Computed values

Compound; Space group; Case; Theory; Electron affinity [eV]
trigonal ordered In₀.₂₅Al₀.₇₅As₀.₇₅Sb₀.₂₅; P3m1; (112̄0)-oriented surface, 8.3 Å slab; PBEsol; 3.9
cristobalite-type GeO₂; P4₁2₁2; (001)-oriented surface, 10.8 Å slab; LDA; 6.1
tetragonal In₂AsBi; I4̄2d; (110)-oriented surface, 4.6 Å slab; PBEsol; 3.6
orthorhombic GeO; Imm2; two-dimensional crystal, 1L nanosheet; MVS; 3.1
trigonal SrRhO₆At; P312; (112̄0)-oriented surface, 5.4 Å slab; HSE06; 3.9
orthorhombic YNbIr₂Sb₂; Pmn2₁; (110)-oriented surface, 8.0 Å slab; HSE06; 3.5
Pb3SnSe4; -; (110) film, about 12 Å thick ({100} on the underlying cubic axes); PBEsol; 3.6
Zn5SeTe4; I-4m2; (100) surface, 8.5 Å film; r²SCAN; 3.4
monoclinic Ba₂CN₂I₂; C2/m; (010)-oriented surface, 11.9 Å slab; r²SCAN; 1.4
Zn3Sb2; P-1; (100) surface, 4.2 Å film; r²SCAN; 3.3
Ca2AsI; R-3m; (11-20) surface, 4.3 Å film; HSE06; 2.3
orthorhombic Rb₂NiSb₂; Cmcm; (100)-oriented surface, 7.3 Å slab; PBEsol; 1.9